## Mg₃FeSi₂O₈ in P2₁/c
r2SCAN+U results
electrons per atom (filled shells, Fe 3d): 6.2
band centre from the valence band top (filled shells, Fe 3d): -3.22 eV
electrons per atom (filled shells, Si 3p): 0.9
band centre from the valence band top (filled shells, Si 3p): -5.77 eV
electrons per atom (filled shells, O 2p): 5.3
band centre from the valence band top (filled shells, O 2p): -4.18 eV

## Ba₂AsAt in R3̄m
r2SCAN+rVV10 results
electrons per atom (filled shells, Ba 5p): 6.0
band centre from the valence band top (filled shells, Ba 5p): -12.89 eV
electrons per atom (filled shells, As 4s): 1.8
band centre from the valence band top (filled shells, As 4s): -8.26 eV
electrons per atom (filled shells, As 4p): 5.0
band centre from the valence band top (filled shells, As 4p): -0.31 eV